First-principles data

PBEsol on HSE06 geometries run on 2H-AlN, sulfur-on-nitrogen substitution adjacent to a zirconium-on-aluminum substitution, charge 0, spin 1, about C3v symmetry, nucleus: Al with 4 N at 1.89 to 1.92 Å, 4.38 Å from the atom with the most spin (remark: the isotropic part lacks core polarization) finished: ²⁷Al isotropic hyperfine coupling constant = -1.65 MHz, axial part b of the aluminum-27 hyperfine interaction (A∥ = A_iso + 2b) = -0.15 MHz